First-principles data

| Crystal | Space group | Method | Result |
|---|---|---|---|
| Tl2CdSnTe4 (thallium cadmium tin telluride) | I-42m, No. 121 | a fit to the RPA's screening (on r²SCAN's bands) | range-separation parameter μ 1.16 Å⁻¹ |
| SrSn2Cl6 (strontium tin chloride) | Amm2, No. 38 | r²SCAN+rVV10 | total magnetic moment per atom 0.00 μ_B/atom |